Calculated properties

With r2SCAN with HSE06 band edges, we obtain for interstitial Al in GaAl2P3 (space group Cc) (in the growth that favours it most) (remark: further charges may be stable) a defect formation energy of the +1 charge state for EF at the valence band edge of 1.71 eV.
Calculations on AuLaBaSe2S (space group Cmcm) with HSE06 + spin-orbit coupling yield a 900 K intrinsic carrier concentration of 1.9e+14 cm^-3.
With DFT-r2SCAN, we obtain for the 197Au Mössbauer spectrum of AlAu2Pd8 (space group C2/m) a quadrupole splitting ΔEQ of Au of -0.16 mm/s, a zz component of the Au electric-field-gradient tensor in its principal axis system of -1.35 ×10²¹ V/m² and an Au-site field-gradient asymmetry parameter of 0.91.
With DFT-r2SCAN, we obtain for SrCa2Pd3Pt6 (space group R-3m) a zz component of the Pt electric-field-gradient tensor in its principal axis system of -19.6 ×10²¹ V/m² and a Pt-site field-gradient asymmetry parameter of 0.62.
Calculations on Ag3CrP2O8 (space group C2/m) with r2SCAN + spin-orbit coupling yield an orbital moment per Cr atom for M ∥ [0.05 0 1] of -0.027 μ_B and an orbital moment per Cr atom for M ∥ [1 −0.64 0.04] of -0.026 μ_B.
With DD-RSH-CAM, we obtain for the point defect V_Se in Sn2TeSe6 (space group C2/m) (Wyckoff 4i, at 0.17 0 0.09 in direct coordinates) (remark: further charges may be stable) a (2+/0) level relative to the valence band maximum of 0.37 eV and a (2+/0) level's depth below the conduction band minimum of 0.26 eV.
Calculations on Sc5Co4Au (space group P4/mmm) with DFT-r2SCAN yield a zz component of the Au electric-field-gradient tensor in its principal axis system of -23.0 ×10²¹ V/m², an Au-site field-gradient asymmetry parameter of 0.00, a magnitude of the Au quadrupole coupling constant of 305 MHz and a highest Au NQR frequency of 152 MHz.
With DFT-r2SCAN, we obtain for the 197Au Mössbauer spectrum of AuAgBa (space group P-6m2) a quadrupole splitting ΔEQ of Au of 2.59 mm/s, a zz component of the Au electric-field-gradient tensor in its principal axis system of 24.4 ×10²¹ V/m² and an Au-site field-gradient asymmetry parameter of 0.00.
Calculations on Ga4IrY (space group Pmma) with DFT-r2SCAN yield a zz component of the Ir electric-field-gradient tensor in its principal axis system of -8.64 ×10²¹ V/m², an Ir-site field-gradient asymmetry parameter of 0.34, a magnitude of the Ir quadrupole coupling constant of 170 MHz and a highest Ir NQR frequency of 86.8 MHz.
Calculations on Co6YbGe6 (space group P6/mmm) with DFT-r2SCAN (remark: The state that began with all its spins parallel has moments of quite other sizes, and lies 7.1 meV per spin above this order in r2SCAN, which is far less than in the model. So its spins don't follow the model, and none of these values can be relied on) yield a ΘCW of -0.46 K.
With DFT-r2SCAN, we obtain for the 197Au Mössbauer spectrum of Au2Sr4BaO8 (space group I4/mmm) a quadrupole splitting ΔEQ of Au of 1.90 mm/s, a zz component of the Au electric-field-gradient tensor in its principal axis system of 17.9 ×10²¹ V/m² and an Au-site field-gradient asymmetry parameter of 0.00.
Calculations on CB electrons in CdCs3H5 (space group I4/mcm) with HSE06 + spin-orbit coupling yield an absolute Seebeck coefficient S(T = 600 K) at doping level N = 1e+18 cm⁻³ of -656 uV/K, an absolute Seebeck coefficient S(T = 600 K) at doping level N = 1e+19 cm⁻³ of -458 uV/K, an absolute Seebeck coefficient S(T = 600 K) at doping level N = 1e+20 cm⁻³ of -263 uV/K and an absolute Seebeck coefficient S(T = 600 K) at doping level N = 1e+21 cm⁻³ of -97 uV/K.
Calculations on the 197Au Mössbauer spectrum of AuRbO2 (space group Cmcm) with DFT-r2SCAN yield a quadrupole splitting ΔEQ of Au of -1.51 mm/s, a zz component of the Au electric-field-gradient tensor in its principal axis system of -13.4 ×10²¹ V/m² and an Au-site field-gradient asymmetry parameter of 0.62.
With DFT-r2SCAN, we obtain for BiAuAs2 (space group C2/m) a zz component of the Au electric-field-gradient tensor in its principal axis system of -18.6 ×10²¹ V/m², an Au-site field-gradient asymmetry parameter of 0.83, a magnitude of the Au quadrupole coupling constant of 247 MHz and a highest Au NQR frequency of 137 MHz.
With DFT-r2SCAN, we obtain for Ir2Mg2Ge (space group C2/c) a magnitude of the Ir quadrupole coupling constant of 568 MHz and a highest Ir NQR frequency of 289 MHz.
With r2SCAN + spin-orbit coupling, we obtain for Cr2CaP2 (space group I4/mmm) an orbital moment per Cr atom (M ∥ c) of -0.009 μ_B and a m_orb(Cr) for M ∥ a of -0.013 μ_B.